Calculations on Zn2SeS (R3m) (at 600 K) with r2SCAN yield a median free path (heat carriers) of 100 nm, a median speed (heat carriers) of 2.6 km/s and a median lifetime (heat carriers) of 35 ps.